Simulation summary

Calculations on Mg3Pt [P63cm] (r2SCAN structure) with r2SCAN+SOC + Boltzmann transport with a constant mean free path (remark: the same calculation in r2SCAN missed its lab check; may not be converged) yield an ordinary R<sub>H</sub> at 295 K (H ∥ a, low-field limit, negative if electron-like) of 0.467 ×10⁻¹⁰ m³/C, an ordinary Hall coefficient R<sub>0</sub> in the low-field limit (T = 295 K, H ∥ c, negative for electrons) of -0.340 ×10⁻¹⁰ m³/C and an ordinary Hall effect (OHE) coefficient averaged over orientations at 295 K (weak field, negative for electrons) of 0.198 ×10⁻¹⁰ m³/C.